DFT results

formula  system  method  Si(central)–O(leaving) bond length [Å]  magnitude of the imaginary vibrational frequency [cm-1]
second transition state in the aqueous cleavage of the Si-O bond of Si(OH)-O at a corner of the cube Si8O12, whose other corners bear H (a cluster model of SiO2) by HF  3 further explicit waters, etchant at 1 mol/L, associative path; at this point: Si-O breaks and H transfer  B3LYP-D4/C-PCM  2.044  646